DFT results

BaZnBiSb in Cmcm (nonmagnetic calculation) was studied in DFT-r2SCAN, where its formation energy equals -0.72 eV/atom.
Within r2SCAN+rVV10, K2O2 in Cmce is found to have a bulk modulus of 40 GPa.
TlOBr in R-3m (orbitals: Br O Tl) was studied in r2SCAN+rVV10, where its exfoliation energy equals 15.9 meV/Å², its share of Br s at the top of a free layer's filled states equals 0.0 %, its share of Br p at the top of a free layer's filled states equals 95 %, its share of O s at the top of a free layer's filled states equals 0.0 %, its share of O p at the top of a free layer's filled states equals 3 % and its share of Tl s at the top of a free layer's filled states equals 0.0 %.
Within DFT-PBE, IrSiB₂P₅ in P1 is found to have a formation energy of -0.38 eV/atom.